1. BaCaOsH₆ [F4̄3m]: r²SCAN, for one domain at 0 K absolute c-axis piezoelectric strain coefficient d_33 0.0 pC/N
2. AgGa₂O₄H [R3̄m]: a symmetry test for piezoelectricity absolute c-axis piezoelectric strain coefficient d_33 0.0 pC/N, max. k_t² 0.0 %, largest d_33 over all crystal orientations 0.0 pC/N, e_33,max 0.00 C/m2, maximum piezoelectric voltage constant g_33 0 mV m/N, hydrostatic piezoelectric coefficient d_h 0.0 pC/N